- ceria (cerium dioxide) (space group Fm-3m, cubic), biaxially strained by -0.75% in the (001) plane: DFT (PBEsol) E<sub>strain</sub> 2.116 meV atom⁻¹, ⟨σ<sub>∥</sub>⟩ (tension positive) -3.068 GPa
- ordered Sn<sub>0.5</sub>Ge<sub>0.5</sub> (space group F-43m, cubic), biaxially strained by -1.5% in the (001) plane: PET-OMAD-S (machine-learned potential) E<sub>strain</sub> 3.104 meV atom⁻¹, ⟨σ<sub>∥</sub>⟩ (tension positive) -1.169 GPa
- 3R-CuRhO<sub>2</sub>, biaxially strained by +1.6% in the (0001) plane: MACE-MPA-0+D3(BJ) (machine-learned potential) E<sub>strain</sub> 2.976 meV atom⁻¹, ⟨σ<sub>∥</sub>⟩ (tension positive) 2.563 GPa
- B2 ruthenium aluminide (space group Pm-3m, cubic), biaxially strained by +1.6% in the (001) plane: DFT (PBEsol) (remark: doubtful) E<sub>strain</sub> 6.745 meV atom⁻¹